First-principles data

Formula & Space group & Case & Method & Remark & Result \\
\hline
TiCuZnCd & Pmmm & - & DFT (PBEsol) & without LO-TO splitting & highest-frequency Γ mode without LO–TO splitting 261 1/cm \\
TaRuSi & Cmcm, #63 & - & r2SCAN meta-GGA & - & DOS within ~0.2 eV of EF 0.561 states/eV per atom; directionally averaged bare plasma frequency 4.557 eV; orientation-averaged ρλ product 11.41 10⁻¹⁶ Ω m² \\
MgSnN2 & I-42d & - & AFQMC & - & cohesive energy Ec 4.172 eV per atom \\
MgYAlSn2 & P3m1 & on the lattice of MgYAlGe2 & HSE03 & without LO-TO splitting & highest-frequency Γ mode without LO–TO splitting 325 1/cm \\
Ba2SH2 & P-3m1, #164 & - & DFT (PBEsol) & - & E_f -1.15 eV per atom \\
LaRu2GeAs & I4mm, #107 & - & vdW-DF3-opt1 & - & E_f -0.73 eV per atom \\
Fe2Pt & Cmmm & on the lattice of Fe2Co & DFT (PBEsol) & - & avg. NN distance rNN 2.340 angstrom; Pt-site bond length averaged over the 8 nearest neighbours 2.488 angstrom \\
stannite Cu2HgSiTe4 & - & - & r2SCAN meta-GGA & - & bulk modulus K 54 GPa \\